Calculated properties

Crystal, Space group, Case, Theory, Remark, Substitution energy [eV]
Al2NP, No. 166, "Ge atom occupying a P lattice site, 1 in 7", SCAN, doubtful: it includes the strain energy of another functional's geometry, 1.18
Zn2SeTe, P-4m2, "Bi substituting for Te, 1 in 8", PET-MAD-S 1.6 (machine-learned potential), -, 2.04
NbW2MoS8, P-6m2, "P substituting for S (site 1 of 4), 1 in 24", PBE+D3(BJ), -, 1.88
ordered Zr0.5Ti0.5S1.5Se0.5, No. 156, "Sb atom occupying a Zr lattice site, 1 in 4", r2SCAN+rVV10, doubtful: it includes the strain energy of another functional's geometry, 5.17
Al4N3P, No. 156, "S atom occupying a P lattice site, 1 in 4", r2SCAN+SOC, -, -0.51
IrAl2, No. 123, "Sn atom occupying an Al lattice site, 1 in 16", SevenNet-l3i5 (machine-learned potential), -, -0.15
MoNbTe4, P-6m2, "W substituting for Mo, 1 in 4", rVV10, -, 0.60
Mg2SSe, P-4m2, "As substituting for Se, 1 in 8", BLYP+D3(BJ), doubtful: it includes the strain energy of another functional's geometry, 3.20
ordered MoS1.25Te0.75, No. 156, "vanadium atom occupying a Mo lattice site (site 4 of 4), 1 in 16", r2SCAN+D3(BJ), -, -0.03
TiNbSi2, No. 71, "Zr atom occupying a Nb lattice site, 1 in 8", DFT (PBE), -, -0.10
ScBi2SbTe6, -, "Ga atom occupying a Bi lattice site (site 2 of 2) in a sheet, 1 in 4", DFT (PBE), doubtful: it includes the strain energy of another functional's geometry, 0.35
Heusler LiAg2In, No. 225, "Mg atom occupying an Ag lattice site, 1 in 16", r2SCAN+D3(BJ), doubtful: it includes the strain energy of another functional's geometry, 0.03
La3Si2, No. 127, "Bi atom occupying a Si lattice site, 1 in 12", PET-OMat-S (machine-learned potential), -, -0.12
Mn2TiSnO6, R3, "Sc substituting for Ti, 1 in 4", DFT (PBE), -, -0.42
vacancy-ordered double perovskite Rb2TeBr6, -, "Cs atom occupying a Rb lattice site, 1 in 8", PBE+D3(BJ), doubtful: it includes the strain energy of another functional's geometry, -0.22
GaAlNP, No. 6, "O atom occupying a N lattice site (next to 3 Al and 1 Ga), 1 in 8", DFT-LDA, doubtful: it includes the strain energy of another functional's geometry, -2.07
Al2S3, No. 9, "Cl atom occupying a S lattice site (site 3 of 3), 1 in 18", PET-OMat-S (machine-learned potential), -, -0.10
RhCo, No. 187, "Ru atom occupying a Co lattice site, 1 in 18", r2SCAN meta-GGA, doubtful: it includes the strain energy of another functional's geometry, 0.50
NbO, No. 221, "N atom occupying an O lattice site, 1 in 12", DFT (PBE), doubtful: it includes the strain energy of another functional's geometry, 1.85
YScSi2O7, No. 5, "Ga atom occupying a Si lattice site, 1 in 6", DFT (PBEsol), doubtful: it includes the strain energy of another functional's geometry, 5.69
As4P, No. 8, "Ge atom occupying an As lattice site (site 3 of 8), 1 in 24", DFT-LDA, -, 0.03
ScAl5N6, No. 146, "C atom occupying a N lattice site (site 4 of 4), 1 in 12", r2SCAN meta-GGA, doubtful: it includes the strain energy of another functional's geometry, 4.51
β-InSe, No. 194, "Bi atom occupying a Se lattice site, 1 in 16", MACE-MPA-0+D3(BJ) (machine-learned potential), -, 1.66
Mo4SSe7, Pm, "Sb substituting for Se (site 5 of 7), 1 in 14", PET-OMat-S (machine-learned potential), doubtful: it includes the strain energy of another functional's geometry, 1.48
AgAl3, No. 65, "In atom occupying an Al lattice site (next to 4 Ag and 8 Al), 1 in 24", MACE-MPA-0 (machine-learned potential), -, 0.46
hexagonal ZnIn2S4, No. 186, "Fe atom occupying a Zn lattice site, 1 in 6", PET-OMat-S (machine-learned potential), doubtful: it includes the strain energy of another functional's geometry, 0.93
TiCuSb, No. 194, "Nb atom occupying a Ti lattice site, 1 in 12", DFT (PBE), -, 0.64
ordered SnS1.5Se0.5, No. 46, "Fe atom occupying a Sn lattice site (next to 5 S and 1 Se), 1 in 8", LAK, doubtful: it includes the strain energy of another functional's geometry, 1.28
CuBiSCl2, No. 63, "I atom occupying a S lattice site, 1 in 6", r2SCAN+rVV10, doubtful: it includes the strain energy of another functional's geometry, 1.16
PbSi5Ge6, No. 156, "As atom occupying a Ge lattice site (site 2 of 6), 1 in 18", PET-OMat-S (machine-learned potential), -, 0.27
GeSb2S4, No. 160, "Pb atom occupying a Sb lattice site (site 1 of 2), 1 in 8", rev-vdW-DF2, -, -0.48
PtBiSb, No. 146, "In atom occupying a Sb lattice site (site 2 of 2), 1 in 8", DFT (PBEsol), -, 0.56